{"formula": "monoclinic NaSr2Fe2N3 (sodium strontium iron nitride)", "sg": "Cc, no. 9", "xc": "PBEsol+DMFT", "largest paramagnetic-state d-shell local moment at long times [μ_B]": 2.497, "largest instantaneous d-shell moment m_inst [μ_B]": 2.788}
{"formula": "trigonal B4NP2As", "sg": "P3m1, no. 156", "xc": "GGA-PBEsol", "compression modulus [GPa]": 177}
{"formula": "orthorhombic Ba3HfTi2O9 (barium hafnium titanium oxide)", "sg": "Amm2, no. 38", "case": "-2.25% biaxial strain in the (010) plane", "xc": "PET-OMat-S (machine-learned potential)", "strain energy per atom [meV atom⁻¹]": 13.44, "average in-plane stress (σxx + σyy)/2 (tensile > 0) [GPa]": -7.154}
{"formula": "trigonal RbNiO6I", "sg": "P312, no. 149", "xc": "TASK", "absorption edge at α = 10 μm⁻¹ [eV]": 2.007, "R(589 nm) [%]": 26.87, "n(589 nm)": 2.930, "extinction coefficient κ (λ = 589 nm)": 0.762, "n(193 nm)": 1.080, "extinction coefficient κ (λ = 193 nm)": 0.498}
{"formula": "Cu2ZnTiS4", "sg": "I-4", "xc": "r²SCAN", "Hill-averaged shear modulus GH [GPa]": 24.69, "VRH Young's modulus [GPa]": 67.45, "single-crystal elastic constant C11 [GPa]": 105.7, "single-crystal elastic constant C12 [GPa]": 71.53, "single-crystal elastic constant C13 [GPa]": 73.46}
{"formula": "monoclinic GeSi5", "sg": "P2/c, no. 13", "case": "+2% biaxial strain in the (001) plane", "xc": "HSE", "effective mass of electrons [m0]": 0.27}
{"formula": "tetragonal intermetallic Co2Pd5Cu", "sg": "I4/mmm, no. 139", "xc": "GGA-PBEsol", "net magnetic moment μ [Bohr magnetons per atom]": 0.69}
{"formula": "FePd2Ni", "sg": "I4/mmm", "xc": "GGA-PBEsol", "mass density [g/cm3]": 10.54, "⟨dNN⟩ [Å]": 2.614, "a-axis lattice constant [Å]": 3.779, "lattice parameter c [Å]": 7.225, "average Pd-site bond length (12 nearest neighbors) [Å]": 2.633}
{"formula": "orthorhombic Mn2STe", "sg": "Pmc21, no. 26", "xc": "PBEsol+SOC", "density of states within about 0.2 eV of the Fermi energy [states/eV per atom]": 0.598, "maximum atom-resolved spin moment [μ_B]": 4.271, "magnitude of the largest atomic orbital magnetic moment [μ_B]": 0.023}
{"formula": "Na2Li4Ac2BiSb3", "sg": "Cm", "xc": "GGA-PBEsol", "atomic volume [Å3/atom]": 25.5}
{"formula": "tetragonal intermetallic V5Mn4Cu", "sg": "P4/mmm, no. 123", "case": "at 9 GPa", "xc": "vdW-DF-cx", "density of states within about 0.2 eV of the Fermi energy [states/eV per atom]": 0.541}
{"formula": "W3Mo4", "sg": "Fmm2", "case": "+0.8% uniaxial strain along [001]", "xc": "r²SCAN", "atomic volume [Å3/atom]": 15.9}
{"formula": "scheelite-type YVO4", "case": "-2.4% biaxial strain in the (100) plane", "xc": "PET-OMat-S (machine-learned potential)", "strain energy per atom [meV atom⁻¹]": 9.041, "average in-plane stress (σxx + σyy)/2 (tensile > 0) [GPa]": -4.908}
{"formula": "hexagonal intermetallic Y3NiZn2Al3", "sg": "P-62m, no. 189", "case": "+1% uniaxial strain along [0001]", "xc": "vdW-DF3-opt1", "calculated band-gap energy [eV]": 0.00}
{"formula": "Zr4RhPdP2", "sg": "Pm", "xc": "r²SCAN", "density of states within about 0.2 eV of the Fermi energy [states/eV per atom]": 0.618}
{"formula": "CSe2", "sg": "P42/mnm", "case": "at 1 GPa", "xc": "DFT-LDA", "remark": "doubtful", "orientationally averaged effective hole mass (harmonic average) [m0]": 0.633}
{"formula": "rhombohedral Li3WO3H3", "sg": "R3, no. 146", "xc": "HSE", "remark": "doubtful", "orientationally averaged effective hole mass (harmonic average) [m0]": 3.549}
{"formula": "tetragonal CO2", "sg": "P42/mnm, no. 136", "case": "started as P41212", "xc": "HSE06+D3", "calculated band-gap energy [eV]": 8.33}
{"formula": "monoclinic intermetallic Rh3Ni7", "sg": "C2/m, no. 12", "case": "+2% biaxial strain in the (100) plane", "xc": "mBEEF", "density of states within about 0.2 eV of the Fermi energy [states/eV per atom]": 0.938, "spin polarization near the Fermi level [%]": -54.47, "maximum atom-resolved spin moment [μ_B]": 0.950}
{"formula": "anti-B-sesquioxide-type Mg3N2", "xc": "r²SCAN", "effective mass of electrons [m0]": 0.20}
{"formula": "hexagonal Ba6AlPbSb (barium aluminum lead antimonide)", "sg": "P-6, no. 174", "xc": "SCAN", "calculated band-gap energy [eV]": 0.00}
{"formula": "tetragonal Mo5Sb4 (molybdenum antimonide)", "sg": "I4/m, no. 87", "xc": "MACE-MPA-0 (machine-learned potential)", "compression modulus [GPa]": 112}
{"formula": "rhombohedral C4Cl3CoO4Si", "sg": "R3, no. 146", "case": "at 3 GPa", "xc": "HSE06+D3", "calculated minimum vertical band gap [eV]": 5.313}
{"formula": "tetragonal intermetallic Rh3IrAl4", "sg": "P4/mmm, no. 123", "xc": "HSE", "atomic volume [Å3/atom]": 13.1}